Computed values

Formula	Space group	Case	Theory	Remark	Result	measured
Ca2BiSb2	#71	-	PET-MAD-S 1.6 (machine-learned potential)	without LO-TO splitting	maximum zone-center phonon frequency (no LO-TO splitting) 175 1/cm	-
BaMgZrSe4	P4/nbm	+2.4% biaxial strain in the (001) plane	r2SCAN	without LO-TO splitting	maximum zone-center phonon frequency (no LO-TO splitting) 338 1/cm	-
MnSn4	#69	-	PET-OMat-S (machine-learned potential)	-	formation energy 0.04 eV per atom	-
ordered Zr0.5Ti1.5N	#74	at 2 GPa	PBEsol	-	density of electronic states g(E) within roughly 0.4 eV on either side of the Fermi level 0.529 states/eV per atom	-
LuRu2GeSi	#42	-	PBEsol	-	density of electronic states g(E) within roughly 0.4 eV on either side of the Fermi level 0.503 states/eV per atom; maximum zone-centre phonon frequency ω_max of the modelled cell 406.1 1/cm	-
ordered Cd0.2Hg0.8Se	#82	-	mBJ	-	computed band gap 0.39 eV	-
In4GaAl3As8	#115	-	PBEsol	-	transverse wave speed c_T in a polycrystalline solid 2.561 km/s; Θ_D (elastic) 289.3 K	-
Y4SbS3	Cmmm	-	HSE06	-	computed band gap 0.00 eV	-
zincblende indium phosphide	-	under biaxial strain of -1.5% in the (110) plane	CAM-B3LYP	-	computed band gap 3.82 eV	InP (F-43m): band gap 1.3 eV (p-type)
Bi2Si2O7	#12	-	optB88-vdW	-	reciprocal of the direction-averaged inverse hole effective mass 0.891 m_e	-
NiAs-type NbS	P63/mmc	-	LDA	-	density of electronic states g(E) within roughly 0.2 eV on either side of the Fermi level 0.639 states/eV per atom; ⟨v_F⟩ 5.492 10⁵ m/s	-
Li2TaBiO6	R3	-	MS1	-	mean atomic volume 11.1 Å^3/atom	-
Be2CdZnTe4	P3m1	-	HSE06	-	mean atomic volume 27.0 Å^3/atom	-
CdZn5Te6	#156	-	r2SCAN	without LO-TO splitting	maximum zone-center phonon frequency (no LO-TO splitting) 199 1/cm	-
CuNiGe4	#166	-	r2SCAN	-	density ρ 7.110 g/cm³; ⟨d_NN⟩ 2.476 Å; unit cell dimension a 4.067 Å; c lattice constant 20.18 Å; d_avg (Ge site to first-shell neighbours) 2.655 Å	-
TiSiC2	#115	at 3 GPa	r2SCAN	-	unit cell dimension a 3.174 Å; c lattice constant 4.597 Å; density ρ 3.586 g/cm³; ⟨d_NN⟩ 1.932 Å; shortest C nearest-neighbour distance 1.903 Å; maximum first-shell bond length around carbon 2.019 Å	-
Ir5RhSi4	#12	under biaxial strain of +1.2% in the (001) plane	PBEsol	-	density of electronic states g(E) within roughly 0.2 eV on either side of the Fermi level 0.228 states/eV per atom; strain energy 6.411 meV atom⁻¹; direction-averaged in-plane stress σ_ip (positive for tension) 6.035 GPa	-
Co2FeSn	P4/mmm	-	PBEsol	without LO-TO splitting	maximum zone-center phonon frequency (no LO-TO splitting) 280 1/cm	-
CaYSb	#129	lattice parameters set to CaScSb values	rMS-RPBEl	-	density of electronic states g(E) within roughly 0.2 eV on either side of the Fermi level 0.749 states/eV per atom	-
Rb2ThBr2I4	#12	-	r2SCAN	-	density ρ 4.373 g/cm³; ⟨d_NN⟩ 3.088 Å; unit cell dimension a 14.04 Å; b 8.518 Å; c lattice constant 8.571 Å; β (conventional cell) 127.5 deg	-
TaNbAs2	Imm2	-	optPBE-vdW	-	formation energy -0.56 eV per atom	-
RuPt2Au	#123	-	PBEsol	-	Θ_D (elastic) 291.5 K	-
LiSrP	#129	-	SOGGA	-	formation energy -0.96 eV per atom	-
KRhS2	#164	-	r2SCAN	-	reciprocal of the direction-averaged inverse hole effective mass 1.336 m_e	-